Computed values

first saddle point along the Al–N bond-breaking path for Al(NH2)2(NH3)-NHAl(NH2)2(NH3) (AlN cluster model) + F⁻ in water, 3 further explicit waters, etchant at 1 mol/L, a path on which the metal first binds the new group; at this point: Al-F forms by ωB97M-V/SMD//B3LYP-D4 -> Al-N Wiberg bond order (bond to the leaving group) 0.49, intrinsic atomic orbital charge on the central Al 1.40 e, intrinsic atomic orbital charge on the leaving N -1.02 e, Al-F Wiberg bond order (forming bond) 0.14
first transition state for cleavage of the Al–N bond in the AlN cluster model AlCl2(H2O)-NHAl(OH)2(H2O) by HF2⁻ in aqueous solution, 3 further explicit waters, etchant at 1 mol/L, a path on which the metal first binds the new group; at this point: Al-F forms by ωB97M-V/SMD//B3LYP-D4 -> Al-N Wiberg bond order (bond to the leaving group) 0.50, intrinsic atomic orbital charge on the central Al 1.20 e, intrinsic atomic orbital charge on the leaving N -1.04 e, Al-F Wiberg bond order (forming bond) 0.13